Simulation summary

gas-phase dissociation Mo(EtCp)(CO)2 → Mo(EtCp)(CO) + CO by r2SCAN-D4//ωB97X-D3(BJ) (remark: not checked against measurements) => dissociation energy at 0 K 2.38 eV
the gas-phase dissociation PH2(SMe) → PH(SMe) + H by CCSD(T)//ωB97X-D3(BJ) (remark: not checked against measurements) => dissociation energy at 0 K 3.13 eV
gas-phase dissociation Ru(chd)(CO) → Ru(chd) + CO, chd: 1,3-cyclohexadiene by r2SCAN-D4//ωB97X-D3(BJ) (remark: not checked against measurements) => dissociation energy at 0 K 2.69 eV
the gas-phase dissociation AuMe(PH3) → AuMe + PH3 by B2GP-PLYP-D3(BJ)//ωB97X-D3(BJ) (remark: not checked against measurements) => dissociation energy at 0 K 1.50 eV
unimolecular decomposition of HCOF(g) to FCO(g) and H(g) by PBE0-D3(BJ)//ωB97X-D3(BJ) (remark: not checked against measurements) => dissociation energy at 0 K 4.17 eV
the gas-phase dissociation ClCO → CO + Cl by ωB97M-V//ωB97X-D3(BJ) (remark: not checked against measurements) => dissociation energy at 0 K 0.29 eV
the gas-phase dissociation In(MeCp)Me2 → InMe2 + MeCp by r2SCAN-D4//ωB97X-D3(BJ) (remark: not checked against measurements) => dissociation energy at 0 K 2.33 eV
unimolecular decomposition of SnH$_{2}$(NH$_{3}$)(g) to SnH(NH$_{3}$)(g) and H(g) by PBE0-D3(BJ)//ωB97X-D3(BJ) (remark: not checked against measurements) => dissociation energy at 0 K 2.65 eV
gas-phase dissociation AlHMe → AlH + CH3 by r2SCAN-D4//ωB97X-D3(BJ) (remark: not checked against measurements) => dissociation energy at 0 K 2.10 eV
unimolecular decomposition of CBrI(g) to CBr(g) and I(g) by PBE0-D3(BJ)//ωB97X-D3(BJ) (remark: not checked against measurements) => dissociation energy at 0 K 2.09 eV
the gas-phase dissociation BMeF2 → BMeF + F by ωB97M-V//ωB97X-D3(BJ) (remark: not checked against measurements) => dissociation energy at 0 K 7.44 eV
gas-phase dissociation AlH3(PMe3) → AlH3 + PMe3 by B2GP-PLYP-D3(BJ)//ωB97X-D3(BJ) (remark: not checked against measurements) => dissociation energy at 0 K 1.13 eV
unimolecular decomposition of TiCl$_{3}$Br(g) to TiCl$_{3}$(g) and Br(g) by ωB97M-V//ωB97X-D3(BJ) (remark: not checked against measurements; unsure, as CCSD(T) disagrees) => dissociation energy at 0 K 2.85 eV
gas-phase dissociation GeMe2(NH2) → GeMe(NH2) + CH3 by ωB97M-V//ωB97X-D3(BJ) (remark: not checked against measurements) => dissociation energy at 0 K 1.44 eV
the gas-phase dissociation BO(OH) → BO + OH by PBE0-D3(BJ)//ωB97X-D3(BJ) (remark: not checked against measurements) => dissociation energy at 0 K 6.05 eV
gas-phase dissociation AlCl(OEt) → AlCl + OEt by ωB97M-V//ωB97X-D3(BJ) (remark: not checked against measurements; a structure keeps a stray imaginary mode) => dissociation energy at 0 K 2.56 eV
unimolecular decomposition of MoFCl(g) to MoF(g) and Cl(g) by CCSD(T)//ωB97X-D3(BJ) (remark: not checked against measurements) => dissociation energy at 0 K 4.05 eV
gas-phase dissociation c-C3F6O → C2F3O (SMILES F[C]1OC1(F)F) + CF3, parent molecule: hexafluoropropylene oxide by B2GP-PLYP-D3(BJ)//ωB97X-D3(BJ) (remark: not checked against measurements) => dissociation energy at 0 K 4.08 eV
the gas-phase dissociation Al(vinyl) → Al + C2H3 by B2GP-PLYP-D3(BJ)//ωB97X-D3(BJ) (remark: not checked against measurements) => dissociation energy at 0 K 3.41 eV
the gas-phase dissociation SeH(OMe) → Se(OMe) + H by ωB97M-V//ωB97X-D3(BJ) (remark: not checked against measurements) => dissociation energy at 0 K 2.92 eV
gas-phase dissociation MoO2(acac)2 → MoO2(acac) + acac, acac: acetylacetonato by B2GP-PLYP-D3(BJ)//ωB97X-D3(BJ) (remark: not checked against measurements) => dissociation energy at 0 K 3.56 eV
cleavage of the CN–CH$_{2}$ bond in gas-phase CH$_{2}$CN, parent molecule: cyanomethyl radical by PBE0-D3(BJ)//ωB97X-D3(BJ) (remark: not checked against measurements) => dissociation energy at 0 K 6.13 eV
gas-phase dissociation GeMe3Cl → GeMe2Cl + CH3 by ωB97M-V//ωB97X-D3(BJ) (remark: not checked against measurements) => dissociation energy at 0 K 3.41 eV
unimolecular decomposition of RhBr$_{3}$(g) to RhBr$_{2}$(g) and Br(g) by ωB97M-V//ωB97X-D3(BJ) (remark: not checked against measurements; a ground state's spin is unsure) => dissociation energy at 0 K 1.57 eV
gas-phase dissociation AlH2(NMe2) → AlH2 + NMe2 by ωB97M-V//ωB97X-D3(BJ) (remark: not checked against measurements) => dissociation energy at 0 K 4.12 eV
the gas-phase dissociation Sb(OEt) → Sb + OEt by r2SCAN-D4//ωB97X-D3(BJ) (remark: not checked against measurements; a structure keeps a stray imaginary mode) => dissociation energy at 0 K 2.38 eV
the gas-phase dissociation Ge(allyl)Me3 → GeMe3 + allyl by ωB97M-V//ωB97X-D3(BJ) (remark: not checked against measurements) => dissociation energy at 0 K 2.78 eV
unimolecular decomposition of SnH$_{3}$(NH$_{2}$)(g) to SnH$_{2}$(NH$_{2}$)(g) and H(g) by B2GP-PLYP-D3(BJ)//ωB97X-D3(BJ) (remark: not checked against measurements) => dissociation energy at 0 K 3.00 eV
the gas-phase dissociation Ru(allyl)I → RuI + allyl by r2SCAN-D4//ωB97X-D3(BJ) (remark: not checked against measurements) => dissociation energy at 0 K 3.21 eV
cleavage of the ScCl$_{2}$–SH bond in gas-phase ScCl$_{2}$(SH) by ωB97M-V//ωB97X-D3(BJ) (remark: not checked against measurements; unsure, as CCSD(T) disagrees) => dissociation energy at 0 K 3.87 eV
gas-phase dissociation HfH(NMe2)3 → HfH(NMe2)2 + NMe2 by ωB97M-V//ωB97X-D3(BJ) (remark: not checked against measurements) => dissociation energy at 0 K 4.32 eV
unimolecular decomposition of BBrI(g) to BBr(g) and I(g) by PBE0-D3(BJ)//ωB97X-D3(BJ) (remark: not checked against measurements) => dissociation energy at 0 K 2.31 eV